DFT results

Compound & Symmetry & Case & Theory & Result \\
\hline
ZnPd₂In & No. 225 & - & LAK & mean atomic volume 16.9 Å^3/atom \\
TiTaRe₂Mo₄ & No. 166 & - & HSE06 & DOS within ~0.2 eV of E_F 0.310 states/eV per atom \\
Na₂LaBiSe₂S₂ & No. 10 & - & LDA & theoretical energy gap 1.49 eV \\
ScInAl₂N₄ & No. 166 & ε_biax = -3.6% in the (0001) plane & HSE06 & theoretical energy gap 2.32 eV \\